Simulation summary

Compound	Space group	System	Theory	Remark	Fermi contact term for ⁶⁹Ga [MHz]	⁶⁹Ga anisotropic hyperfine parameter b (A∥ = a + 2b) [MHz]
zincblende GaP	F-43m	P-site vacancy paired with a substitutional Si impurity at the Ga site (V_P–Si_Ga), charge +1, spin 1/2, about Cs symmetry, nucleus: Ga with 4 P at 2.36 to 2.37 Å, 7.66 Å from the atom with the most spin, mean of 2 alike	HSE06	this charge is never the stable one; the isotropic part lacks core polarization	35.5	2.70
wurtzite GaN	-	substitutional P impurity at the N site paired with a substitutional Mn impurity at the Ga site (P_N–Mn_Ga), charge 0, spin 2, about C3v symmetry, nucleus: Ga with 4 N at 1.92 to 1.96 Å, 3.25 Å from the atom with the most spin, mean of 6 alike	r2SCAN on HSE06 geometries	the isotropic part lacks core polarization; in a test radical the isotropic part was over 25% off the all-electron value	20.3	1.08
β-Ga2O3	C2/m	substitutional Zn impurity at the Ga site paired with a substitutional Si impurity at the Ga site (Zn_Ga–Si_Ga), charge +1, spin 1/2, on the Ga site with 4 O at a mean 1.84 Å and the Ga site with 4 O at a mean 1.84 Å, about C1 symmetry, nucleus: Ga with 4 O at 1.82 to 1.87 Å, 3.26 Å from the atom with the most spin	PBEsol on HSE06 geometries	the isotropic part lacks core polarization	-28.6	0.82